Simulation summary

Q: What does r²SCAN give for the point defect H_O (site 2 of 3) in Fe2K6O5 in No. 8 (site fraction 1/10)?
A: The net spin magnetic moment per cell is 1 Bohr magnetons and the maximum atom-resolved spin moment is 3.308 Bohr magnetons.

Q: What does r²SCAN give for Cd4Po2SSe in No. 82?
A: The bulk modulus B0 is 44 GPa.

Task: estimate the r²SCAN result for Cu substituting for Ni (site 3 of 4) in Sc2Ni9Ga in P4/mmm (1 in 36).
Answer: substitutional energy 0.16 eV

Q: What does PBEsol give for the (11-20) face of InIr2O6 in No. 162 (d_slab = 7.7 Å) (remark: doubtful: the cells may differ in a second way, such as a distortion that only some of them made, so their differences needn't come from the stated change)?
A: The E_surf is 1.50 J/m^2.

Task: estimate the PET-OMat-S (machine-learned potential) result for the (001) surface of FeSbSe in P21/c (11.3 Å film).
Answer: E_surf 0.83 J/m^2

Q: What does HSEsol give for HfS6SnV in No. 8?
A: The calculated electronic band gap is 0.86 eV.

Task: estimate the PBEsol result for the (11-20) face of Ca2Si2SrZn2 in No. 166 (d_slab = 8.3 Å).
Answer: electron work function 3.22 eV

Q: What does HSE06 give for the (010) face of InSb3Se6 in No. 11 (d_slab = 8.2 Å)?
A: The E_vac − E_VBM is 5.53 eV.

Task: estimate the PBEsol result for a slab model of the (10-10) surface of Cu2Ti (approximately 7 Å thick, with Ir on the outermost Cu sites).
Answer: electronic DOS in a window of about ±0.2 eV centered on the Fermi energy 0.913 states/eV per atom

Task: estimate the PBEsol result for Ca2RuCuZn6 in C2/m.
Answer: formation energy -0.08 eV per atom

Task: estimate the r²SCAN result for Ca3Cu7MgZn in No. 166.
Answer: electronic DOS in a window of about ±0.4 eV centered on the Fermi energy 0.464 states/eV per atom

Task: estimate the r2SCAN+D3(BJ)-ATM+SOC result for the (110) face of AuCaZn3 in No. 63 (d_slab = 20.5 Å) (remark: doubtful: it includes the strain energy of another functional's geometry).
Answer: E_surf 0.99 J/m^2